Computed values

The recoil ejection of GaCl from the surface of clean amorphous InGaZnO4 after addition of HCl at 7.7 nm⁻² (kick along the outward normal to the group GaCl as a whole with ligands that it shared with its neighbours, which has 3 Ga-O, 1 Ga-Cl and 1 Cl-Zn bonds to the surface and whose Ga lies 4.11 Å below the highest atom, 1.16 nm² cell at 0 K) was studied in RPBE on r²SCAN geometries (remark: not checked against measurements; a learned potential made the glass), where its unrelaxed binding energy of GaCl (cost of removal as a neutral unit, all atoms fixed) equals 6.67 eV.
Within HISS, the C_O defect in o-HfO2 [Pca21] (on O bonded to 4 Hf at 2.18 Å on average, magnetization 0 μB per cell at charge +6 and 1 μB per cell at charge +5, not the lowest-energy form at charge +5) (remark: it has rearranged away from the named sites; one charge is never the lowest (negative U); an unsure charge correction; a lower structure may be missing; such values missed their lab check) is found to have a vertical emission energy for radiative capture of an electron by the defect in charge state +6 of 0.90 eV, a vertical optical ionization energy, electron to the conduction band, initial charge state +5 of 3.40 eV, an E_em for hole capture at q = +5 (vertical, if radiative) of 3.57 eV and a vertical hole photoionization energy of the defect in charge state +6 of 6.07 eV.
A Ta atom (in F5Ta; bonded to 5 F, and to Cl of the surface) of reacted TaF5 (turned into ClF5Ta (with Cl from the slab, on Si)) on Si(100)-(2×1), with one Cl on each dimer atom (coverage 0.85 per nm²) was studied in PBEsol ΔSCF on r²SCAN+rVV10 geometries (remark: its lab check passed, but had no case like this; its calibration, in a metal, may not carry over; other products may be lower; less sure, as electrons probably drifted into a level that the hole pulls down; less sure for a transition metal in a compound), where its BE(Ta 4f7/2) relative to E_vac of the surface prior to adsorption (single-line experimental calibration) equals 32.80 eV.
An O atom (bonded to 3 In and 1 Zn at 2.02 to 2.25 Å) in amorphous In-Ga-Zn oxide (In:Ga:Zn = 3:1:1) (defect-free, quenched sample 7) was studied in r²SCAN with semicore states (remark: such values missed their lab check; a learned potential made the glass), where its ¹⁷O quadrupolar coupling constant C_Q equals 2.62 MHz.
Within HISS, interstitial O near the interface of SiO2 on the polar faces of Al0.25Ga0.75N (0.4 Å into the amorphous SiO2 from interface 2, the N face, (000-1), of Al0.25Ga0.75N against SiO2, bonded to 1 N + 1 Si at charge +1, bonded to 1 Al + 1 Ga + 1 Si at charge -2) (remark: one site in one model; a metastable level in HSE06; the same calculation in HSE06 missed its lab check) is found to have an energy of the 0/-1 transition level relative to the valence-band edge of Al0.25Ga0.75N of 4.10 eV.
The etch step *ZnF2 + HCl(g) → *ZnF2-Cl + H (on 1 F), where Cl is shared with Zn (HCl splitting its H-Cl bond) on fluorinated wz-ZnO(0001), 5.6 bridging F/nm² (1.08 nm² surface cell) was studied in r²SCAN+rVV10 (remark: other bonds change too; the polar slab has an unscreened field; the product isn't quite the equation's), where its zero-point vibrational energy (ZPVE) contribution to the reaction energy from isolated reactants to product equals 0.11 eV.
Within BEEF-vdW on rescaled rev-vdW-DF2 geometries, outward diffusion of O at the Si/Ti-terminated Ti5Si3(0001) surface (the most weakly bound atom of an adsorbed layer of 4.2 O atoms/nm² (2 per cell), with the others left on the surface, from its most stable site up to 2.15 Å deep to that on the surface) (remark: not checked against measurements; the saddle leads to a state with another adatom moved) is found to have an overall activation barrier E_a (not ZPE-corrected) of 2.52 eV.
Within PBEsol ΔSCF on r²SCAN+rVV10 geometries, a surface In atom (bonded to 5 O; 1.5 Å below the adsorbate-free surface's top heavy atom) beside the adsorbed product of the step O-ZnEt* + H2O → O-Zn(OH)* + C2H6 (earlier: ZnEt2 binds at O-H and loses Et as C2H6) on hydroxylated bixbyite In2O3(111), with 3.4 bridging OH per nm² (coverage 0.56 per nm²) (remark: its lab check passed, but had no case like this; its calibration, in a metal, may not carry over; the product may have lower forms) is found to have a BE(In 3d5/2) relative to E_vac of the surface prior to adsorption (single-line experimental calibration) of 448.69 eV.
Within LAK + defect scattering theory, the Va_Al-O_i complex in Al3Sc [Pm-3m] (in a hole beside the vacant site) (remark: not checked against measurements) is found to have a Δρ_0/c in the dilute limit of 19.8 μΩ cm per at.%.
Within r²SCAN, Rh_i migration in WSi2 [I4/mmm] is found to have a μ(Rh) at the transition state of 0 μ_B, a saddle-point relaxation volume of 26.7 Å^3, a closest Rh-Si contact in the saddle-point configuration of 2.12 angstrom and a closest Rh-W contact in the saddle-point configuration of 2.46 angstrom.
Within rev-vdW-DF2, iPr-amd adsorbed on Al-terminated NiAl(100) (iPr-amd: N,N'-diisopropylacetamidinate) is found to have a net charge of the adsorbed species by Bader analysis of -1.09 e, a ΔWF on adsorption, 1.49 nm² per adsorbate of -0.88 eV and an ω_max of the adsorbate (harmonic) of 3131 cm-1.
Within HSE06, interstitial F in amorphous In-Ga-O with an In/Ga atomic ratio of 1/5 (mean over 5 sites with 2 Ga around the defect's anion) (remark: a learned potential made the glass; not checked against measurements; a lower hop is often missed; one hop doesn't show how mobile it is) is found to have a lowest F hopping barrier, q = -1 of 1.07 eV.
bcc Mo symmetric tilt Σ9 (221)/[1-10] GB with Hf solute (substitutional at the most open Mo site, one solute per 0.89 nm²) was studied in r²SCAN (remark: this method missed its lab check), where its E_seg relative to a substitutional site in bulk Mo (negative if bound) equals -1.23 eV.
Within ωB97M-V//r²SCAN+rVV10, the etch step NF3(g) → 2 F (each on 1 Ti) + NF (on 1 O), with the surface's Ti-O and Ti-O parted (NF3 breaking its N-F bond) on bare anatase TiO2 (001) slab (1.28 nm² surface cell) (remark: not checked against measurements; the surface is metastable, as it has a lower form) is found to have a pre-reaction adsorption energy, negative for a bound state of -0.35 eV and a ΔE from the separated reactants to the product of -4.96 eV.
An O atom (bonded to 1 In and 3 Zn; 3.89 Å from the defect) at interstitial H (charge +1; as a hydroxyl; nearest metals Ga at 2.2 Å, Zn at 2.4 Å, Zn at 2.6 Å, Ga at 2.9 Å and In at 2.9 Å) in amorphous In-Ga-Zn-O (In:Ga:Zn = 2:1:3) was studied in HSE06 on r²SCAN geometries (remark: such values missed their lab check; a learned potential made the glass), where its ¹⁷O quadrupolar coupling constant C_Q equals -2.00 MHz.
The etch step *GaCl + Cl2(g) → *GaCl-Cl + Cl (on 1 N), where Cl is shared with Ga (Cl2 splitting its Cl-Cl bond; once the site has reacted with 1 Cl2) on GaN(10-10) at zero adsorbate coverage (0.99 nm² surface cell) was studied in RPBE//r²SCAN+rVV10 (remark: not checked against measurements; a barrierless path may exist; a higher saddle may lie on the way; a lower path may exist; other bonds change too; the product is barely a minimum; the product isn't quite the equation's; the saddle covers only a later part of the step; the saddle covers only part of the step), where its barrier height for the reverse reaction equals 0.03 eV.